## Cs2KRbAu2P2 [Pm]
DFT-r2SCAN results
mean distance from Au to its 2 nearest neighbours: 2.402 Å